Q: What does r2SCAN+rVV10 give for AsCl6CsRb2 (P2_1/c)?
A: The volume is 32.7 Å³/atom.

Task: estimate the DFT-r2SCAN result for GaMgSr2 (Fm-3m).
Answer: volume 32.2 Å³/atom

Q: What does DFT-r2SCAN give for BaGe2Ru2 (I4/mmm)?
A: The volume is 21.3 Å³/atom.

Task: estimate the DFT-r2SCAN result for CaPd4 (Imma).
Answer: volume 17.0 Å³/atom

Q: What does DFT-r2SCAN give for Hf5MoRu4 (P4/mmm)?
A: The volume is 17.1 Å³/atom.

Task: estimate the DFT-r2SCAN result for GaPdRhZr (I-4m2).
Answer: volume 15.9 Å³/atom

Task: estimate the DFT-r2SCAN result for NiRhZnGa (F-43m).
Answer: volume 12.6 Å³/atom

Q: What does DFT-r2SCAN give for Mg2In2Sn (C2/c)?
A: The volume is 25.4 Å³/atom.

Task: estimate the DFT-r2SCAN result for BaIrO6Os (Imma).
Answer: volume 13.9 Å³/atom

Q: What does r2SCAN+rVV10 give for C14H16N2O2 (C2/c)?
A: The volume is 8.7 Å³/atom.

Task: estimate the DFT-r2SCAN result for AlCsF6Rb2 (R-3m).
Answer: volume 19.9 Å³/atom

Q: What does r2SCAN+rVV10 give for Sr3Bi2F (Pnma)?
A: The volume is 32.5 Å³/atom.

Task: estimate the DFT-r2SCAN result for Al3AuNb2 (P6_3/mmc).
Answer: volume 16.0 Å³/atom

Task: estimate the DFT-r2SCAN result for Au2Cu2Ti (C2/m).
Answer: volume 14.7 Å³/atom

Q: What does r2SCAN+rVV10 give for C13HF9N2 (P-1)?
A: The volume is 11.1 Å³/atom.

Task: estimate the DFT-r2SCAN result for NiSe2V (P2_1/m).
Answer: volume 18.3 Å³/atom